First-principles data

Calculations on Al₃In₂Sb₅ (Imm2, #44) with PET-MAD-S 1.6 (machine-learned potential) yield a transverse acoustic velocity vT in polycrystalline form of 2.231 km s⁻¹ and a θD^el of 234.3 K.
With PET-OMat-S+D3(BJ) (machine-learned potential), we obtain for As₂Ga₃P (Imm2, #44) a cell volume per atom of 22.0 Å3/atom.
Calculations on the (101̄0) surface plane of Ga₂InP₃ (P6₃mc, #186) (10.2 Å thick layer) with r2SCAN yield a ⟨dNN⟩ of 2.369 angstrom, a film thickness measured between the outermost atomic centers of 8.856 angstrom and a minimum nearest-neighbour distance of 2.244 angstrom.
With PBE, we obtain for the (001) surface of BaAg2SnS4 (I222) (8.3 Å film) a conduction band minimum below the vacuum level of 4.00 eV.
Calculations on lead at the bismuth position (PbBi) (site 1 of 2) in Bi₂GeSb₂Te₇ (P3m1, #156) (substituted fraction x = 1/6) with SevenNet-0 (machine-learned potential) (remark: doubtful: it includes the strain energy of another functional's geometry) yield a ΔE_sub of -0.09 eV.
With PBE, we obtain for Ag₄GeMg₂SiTe₈ (C2, #5) a me* of 0.09 m0.
Calculations on a neutral vacant aluminum site (VAl) (site 2 of 3) in Al₃InO₆ (R3, #146) (40-atom supercell, elemental reference states) with RPBE+D3 (remark: doubtful: it includes the strain energy of another functional's geometry) yield a defect formation enthalpy ΔHf of 11.68 eV.
With HSE06@PBE, we obtain for the (0001) surface plane of α-quartz-type BeF₂ (8.7 Å thick layer) a conduction band minimum below the vacuum level of 2.10 eV.
Experimentally, CNb2 (phase not stated) has a formation enthalpy of -45.4 kcal/mol (298 K). Calculations on CNb₂ (P3̄m1, #164) with PBE yield a heat of formation of -0.57 eV atom⁻¹.
Calculations on neutral tin on the germanium site (SnGe) in GeS₄Sn (P3m1, #156) (24-atom supercell, elemental reference states) with PBE+D3(BJ) yield a defect formation enthalpy ΔHf of -0.60 eV.
Calculations on O₃ScY (R32, #155) with PBEsol yield a G_Hill of 71.56 GPa, an isotropic Young's modulus in the Voigt–Reuss–Hill (VRH) scheme of 187.4 GPa, a c11 of 294.6 GPa, a c12 of 149.3 GPa, a c13 of 106.8 GPa and a c33 of 203.5 GPa.
With r2SCAN, we obtain for the (010) surface of In2GaP2As (Imm2) (18.4 Å film) an IP of 5.17 eV.
Calculations on GeHfMg₂O₆ (Cm, #8) with r2SCAN+rVV10 (remark: doubtful: it includes the strain energy of another functional's geometry) yield an E_mix (ref. MgGeO₃ and MgHfO₃, both C2/m) of 42.41 meV/atom.
Calculations on neutral selenium on the mercury site (SeHg) in HgMg₃S₂Se₂ (Pmm2, #25) (32-atom supercell, elemental reference states) with PBE yield a defect formation enthalpy ΔHf of 1.77 eV.
Calculations on the (110) surface plane of zircon-type BO₄Ta (6.6 Å thick layer) with PBE yield a theoretical band-gap energy of 3.37 eV.
Calculations on the (112̄0) surface plane of GaInNSb (R3m, #160) (5.8 Å thick layer) with PBEsol (remark: doubtful) yield an average DOS within approximately ±0.2 eV of the Fermi level of 0.139 states/eV per atom.
Calculations on a (101̄0) thin film of TeZn (approximately 7 Å thick) with HSE06@PBE yield a theoretical minimum direct band gap of 2.613 eV.
With LDA, we obtain for a freestanding sheet of Cl₃Cr (C2/m, #12) (2-layer) a conduction band minimum below the vacuum level of 5.19 eV.
Calculations on the (110) surface of L10 NiCu (P4/mmm) (3.5 Å film) with PBEsol yield a net magnetization of 0.28 μB/atom.
With LDA, we obtain for the (10-10) surface of Sc2AlN3 (P-3m1) (8.1 Å film) a conduction band minimum below the vacuum level of 3.53 eV.
Calculations on As₄K₄NiPd (C2/m, #12) with PBEsol yield a heat of formation of -0.45 eV atom⁻¹.
When CTi (Fm-3m) is measured, the mean surface energy is 1.19 J/m² (polycrystal). With PBEsol, we obtain for the (001) surface plane of rock-salt CTi (13.0 Å thick layer) (remark: doubtful: it includes the strain energy of another functional's geometry) an E_surf of 1.92 J m-2.
Calculations on Ge₃Si₃Sn₂ (Cm, #8) with PBEsol yield a lattice parameter a of 13.50 angstrom, a b-axis lattice constant of 4.098 angstrom, a length of lattice vector c of 7.113 angstrom and a lattice parameter β (conventional cell) of 99.88 deg.
Calculations on a (111) thin film of Na₂S (thickness ≈ 11 Å, Ag substituted for the outermost Na) with MS2 yield an IP of 5.37 eV.